Relaxed structures from a DFT study of the ligand transfer F* + AlCl(CH3)2 → CH3* + AlFCl(CH3), which hands CH3 to a top Al atom (originally bonded to 4 F and 2 O) on amorphous AlOF

They can include metastable forms and reference structures, such as a clean host or a free molecule. Learned potentials proposed many of the starting structures, and made any amorphous part.

A slab (Al37C2ClF36H6O36), relaxed in r2SCAN+rVV10 with the first 50 atoms held:
118
Lattice="11.8 0 0 0 11.8 0 0 0 27.5" pbc="T T F"
F 10.697 7.894 6
F 9.956 0.698 6.312
F 0.081 10.541 6.388
F 7.578 2.884 6.626
F 10.168 3.12 6.922
Al 11.182 9.065 7.038
F 0.736 4.896 7.112
F 4.406 11.67 7.09
F 0.494 1.266 7.216
F 5.581 4.692 7.21
Al 8.903 1.732 7.39
Al 10.992 11.716 7.613
F 3.149 5.864 7.743
O 7.801 0.434 7.751
O 10.007 10.14 7.834
Al 11.315 3.894 7.93
F 7.989 8.231 7.868
F 2.638 10.022 7.952
Al 6.657 3.512 8.078
O 0.449 8.503 8.326
O 5.63 2.116 8.474
Al 1.987 4.706 8.517
Al 3.735 11.307 8.586
O 10.121 1.186 8.706
Al 4.669 5.369 8.722
Al 6.506 0.613 8.793
F 8.25 3.054 8.789
O 0.904 3.211 8.783
F 10.396 4.955 8.819
Al 1.187 1.349 8.881
O 0.516 11.398 8.9
O 2.969 1.115 9.017
O 3.532 3.892 8.958
O 5.281 7.063 9.12
Al 8.951 9.459 9.069
Al 6.886 7.761 9.151
Al 1.305 9.852 9.228
F 1.041 6.029 9.378
O 5.343 11.234 9.398
Al 4.187 2.355 9.492
O 6.14 4.533 9.494
Al 11.675 7.544 9.806
O 9.956 8.141 9.762
O 7.263 9.385 9.835
O 7.86 6.577 10.014
F 2.766 10.49 10.148
Al 9.255 0.782 10.188
F 3.42 5.972 10.242
F 9.342 10.8 10.253
O 7.462 0.971 10.381
F 0.74 1.539 10.626
O 0.737 8.898 10.704
Al 5.993 10.323 10.849
Al 6.963 5.263 10.879
Al 4.459 7.236 10.92
Al 9.297 7.046 11.033
O 4.919 2.012 11.073
O 10.999 6.396 11.135
O 5.009 8.9 11.114
Al 6.657 2.073 11.497
F 2.311 3.438 11.531
O 9.997 1.257 11.633
O 7.406 3.656 11.676
O 5.581 6.035 11.718
F 11.628 3.647 12.047
O 4.73 11.153 12.042
F 7.323 10.383 12.15
F 2.59 1.102 12.215
Al 1.022 2.238 12.205
O 3.246 7.81 12.22
O 9.043 8.24 12.305
Al 3.779 9.607 12.34
Al 11.668 5.415 12.422
Al 0.571 9.414 12.374
O 8.302 5.885 12.458
Al 4.484 1.052 12.626
O 10.833 10.274 12.742
O 2.081 10.271 12.827
Al 10.539 0.27 12.917
O 1.538 5.49 12.878
Al 8.983 9.886 13.033
O 6.338 1.303 13.069
Al 2.826 4.184 13.114
O 0.387 0.881 13.223
Al 8.13 4.261 13.196
F 0.708 7.916 13.232
F 4.084 2.914 13.305
Al 5.436 5.962 13.483
Al 2.429 6.908 13.498
Al 8.141 7.369 13.595
O 3.786 5.537 13.731
F 10.681 5.696 13.735
O 8.948 11.621 13.691
F 1.633 3.036 13.783
Al 1.89 11.765 13.804
H 10.175 2.925 13.868
F 6.521 4.647 13.948
O 6.33 7.406 13.872
F 4.646 9.332 13.966
F 3.605 0.473 14.16
Al 7.371 0.453 14.236
O 8.085 9.061 14.342
C 9.3 3.317 14.388
Al 6.306 9.093 14.577
F 6.363 10.882 14.736
H 8.823 2.522 14.957
F 2.542 7.557 15.018
H 9.675 4.034 15.122
F 8.369 6.62 15.242
F 1.391 11.339 15.32
F 7.461 1.245 15.681
F 6.369 8.521 16.253
Cl 5.819 5.584 16.707
Al 7.347 7.048 16.702
H 9.14 8.331 17.931
C 8.514 7.465 18.161
H 9.182 6.634 18.396
H 7.952 7.698 19.068
